Calculated properties

crystal	space group	method	result
VFeRhIr	I-4m2	r2SCAN	unscreened plasma energy of free electrons 4.77 eV; least unscreened plasma energy over polarisations 4.69 eV; sunlight absorbed by an opaque piece 34 %; daylight through a 10 nm film 9 %; width of hyperbolic range 0.00 eV; mean interband ε2 from 800 to 2500 nm 47
tetragonal ordered SnSb0.8As0.2	I4/mmm	r²SCAN+rVV10	unscreened plasma energy of free electrons 7.68 eV; least unscreened plasma energy over polarisations 7.55 eV; lowest plasmon 14.99 eV; plasmonic quality −ε1/ε2 at 633 nm 1.2; sunlight absorbed by an opaque piece 18 %; daylight through a 10 nm film 12 %